DFT results

r²SCAN ΔSCF predicts that the vacancy-Sn pair (V_{O}–Sn_{Hf}) in monoclinic hafnium dioxide (#14) (charge -2, on the O site with 3 Hf at 2.04 to 2.14 Å, atom: Hf with 6 O at 2.05 to 2.27 Å, 2.0 Å from the defect) (remark: such values missed their lab check, which had only other elements; the frozen core may make Hf's shifts 10 to 20% too large) has an initial-state Hf 4f binding-energy shift with respect to the pristine crystal of -0.20 eV.